DFT results

[RPBE//rev-vdW-DF2] cyclo[CH2CH2CHCHCH] adsorbate on the Si-terminated PtSi(011) facet (axes b < a < c) (remark: the same calculation in rev-vdW-DF2 missed its lab check): ΔE_form (ref. CH4(g) and H2(g)) = 5.07 eV